[r²SCAN+rVV10//rev-vdW-DF2] the reaction Si2H6* → 2 SiH3* on Ni/Si-terminated NiSi(111) precovered with 1.9 (Cp) per nm², 1.54 nm² cell (remark: not checked against measurements): energy of reaction with all species adsorbed separately = -1.60 eV
[optB88-vdW//rev-vdW-DF2] the reaction HCl* → Cl* + H* on Si-terminated NiSi2(111) precovered with 10.4 Si per nm², 1.15 nm² cell (remark: not checked against measurements): energy of reaction with all species adsorbed separately = -1.66 eV
[optB88-vdW//rev-vdW-DF2] the reaction AlH2* → AlH* + H* on Al/Ru-terminated RuAl(110) (remark: this method puts whole depositions too far uphill): energy of reaction with all species adsorbed separately = -0.05 eV
[r²SCAN+rVV10//rev-vdW-DF2] N(CH3)3(ads) → CH3N(CH2)CH3(ads) + H(ads) on Al/Cu-terminated θ-CuAl2(101) (remark: not checked against measurements): energy of reaction with all species adsorbed separately = 0.23 eV